First-principles data

When Y3Co2Ge4 [C2/m, no. 12] is calculated with r²SCAN, the NN Co–Ge separation is 2.35 angstrom, the NN Y–Co separation is 2.91 angstrom and the NN Y–Ge separation is 2.97 angstrom. We ran r²SCAN on Sc2NiAuC [P4/mmm, no. 123] and found that its NN Ni–C separation is 1.84 angstrom, its NN Sc–C separation is 2.28 angstrom and its NN Sc–Au separation is 2.93 angstrom. When SrAm3V4O16 [P-4m2, no. 115] is calculated with r²SCAN, the NN V–O separation is 1.68 angstrom, the NN Am–O separation is 2.34 angstrom and the NN Sr–O separation is 2.43 angstrom. We ran r²SCAN+rVV10 on C15H5NO9Ru3S [P-1, no. 2] and found that its NN H–C separation is 1.08 angstrom, its NN C–O separation is 1.14 angstrom, its first-neighbor distance r(C–C) is 1.39 angstrom, its NN N–C separation is 1.41 angstrom, its NN Ru–C separation is 1.88 angstrom and its NN Ru–S separation is 2.38 angstrom.